Simulation summary

Formula, Space group, Case, Functional, Result
monoclinic calcium erbium tantalum oxide (Ca2ErTaO6), Pc, -, HSE06, density 6.70 g/cm³; energy above competing phases 21 meV/atom
orthorhombic tungsten cobalt silicide (WCoSi), Pnma, "(210) slab, slab: large", r2SCAN, adsorption energy of H2O by r2SCAN -0.89 eV; adsorption energy of NH3 by r2SCAN -1.34 eV; adsorption energy of H2O less that of NH3 by r2SCAN 0.45 eV